When Cd substituting for Ti in Ti3InN (R-3m) (1 in 21) is calculated with r2SCAN, the substitution energy is 2.53 eV.

We ran r2SCAN+D3(BJ) on the neutral point defect Zr_Y in Zr3ScY2N6 (C2/m) (36-atom cell, chemical potentials of the pure elements) and found that its formation energy is 0.14 eV.

We ran PBEsol on the (010) surface of Cr4N (Fdd2) (6.9 Å film) and found that its workfunction is 3.81 eV.

When the neutral point defect V_Se in TaRb3S2Se2 (Fmm2) (32-atom simulation cell) is calculated with r2SCAN, the average displacement of first-nearest-neighbor atoms away from the defect site is 0.257 Å and the maximum host-atom displacement is 0.368 Å.

When the (101) surface plane of Zr2Ge (I4/mcm) (4.2 Å thick film) is calculated with r2SCAN, the γ_surf is 1.89 J m-2.

We ran PBEsol on the (11-20) surface of Sc2AsS (R-3m) (13.1 Å film) and found that its density of states within about 0.2 eV of the Fermi energy is 0.498 states/eV per atom.

When Ir4Ti4LuGd (Cmmm) is calculated with PBEsol, the GdTi2Ir2–LuTi2Ir2 mixing energy (I4/mmm endmembers as reference) is -0.068 meV/atom, the Poisson's ratio from the Hill-averaged bulk and shear moduli is 0.394, the polycrystalline longitudinal sound velocity is 4.231 km/s, the shear sound speed (polycrystalline) is 1.769 km/s and the θ_D^el is 224.5 K.

When a neutral Te vacancy (site 2 of 4) in Cd6HgS3Te4 (R3m) (42-atom cell) is calculated with PBEsol, the average displacement of first-nearest-neighbor atoms away from the defect site is -0.510 Å and the maximum host-atom displacement is 0.805 Å.

When the point defect Pt_Ag (site 2 of 4) in Cu2Ag7 (P-3m1) (1 in every 28 substituted) is calculated with r2SCAN, the lattice parameter a is 2.858 Å, the lattice parameter c is 20.39 Å, the average distance from the dopant site to its 12 nearest neighbors is 2.802 Å and the relative change in volume per atom is -0.421 %.

We ran vdW-DF-cx+SOC on the (010) surface plane of NiPuC2 (Amm2) (4.5 Å thick film) and found that its density of states within about 0.2 eV of the Fermi energy is 1.696 states/eV per atom, its maximum local spin moment is 4.591 μ_B and its largest single-atom μ_orb (magnitude) is 2.543 μ_B.

When BiSc2SbTe6 (Cm) is calculated with rev-vdW-DF2, the average electron effective mass is 0.43 m₀.

When the neutral point defect V_Hf in HfAg2RbCsSe4 (P2) (36-atom simulation cell) is calculated with PBEsol (remark: doubtful: the moment doesn't fit the electron count, so bands are partly filled on this k-mesh), the net μ_spin per cell is 1.421 μ_B and the maximum local spin moment is 0.216 μ_B.